{"compound": "(110) Nb₂Rh₃Zn surface", "space_group": "P4/mmm", "system": "8.1 Å thick layer", "method": "SevenNet-l3i5 (machine-learned potential)", "surface energy [J/m²]": 1.64}
{"compound": "(100) ZrTa₂WC₄ surface", "space_group": "I4̄m2", "system": "8.9 Å thick layer", "method": "r2SCAN+SOC", "remark": "doubtful: it includes the strain energy of another functional's geometry", "surface energy [J/m²]": 1.47}
{"compound": "(110) Zr₅In₃ surface", "space_group": "Fmmm", "system": "5.1 Å thick layer", "method": "PET-OMAD-S (machine-learned potential)", "remark": "doubtful", "surface energy [J/m²]": 1.41}
{"compound": "(0001) rhombohedral trinickel diselenide surface", "space_group": "R32", "system": "4.7 Å thick layer", "method": "LDA", "remark": "doubtful: it includes the strain energy of another functional's geometry", "surface energy [J/m²]": 1.63}